formula; system; functional; result
gaseous Fe(C17H23)2 (C17H23 has SMILES Cc1ccc(C)[c-]2c(C(C)C)cc(C(C)C)c12); from the crystal with space group P-1, 4 formula units per primitive cell; r2SCAN on an unrelaxed geometry taken from a crystal; "energy gap E(S = 1) − E(S = 0) 93 kJ/mol; energy gap E(S = 2) − E(S = 0) 194 kJ/mol"
gaseous Ti(C9H16NO2)2(NEt2)2 (C9H16NO2 has SMILES COCCCN=C(C)C=C(C)[O-]); from the crystal with space group C2/c, 2 formula units per primitive cell, hypothetical packing copied from the Zr analogue; r2SCAN on an unrelaxed geometry taken from a crystal; energy gap E(S = 1) − E(S = 0) 163 kJ/mol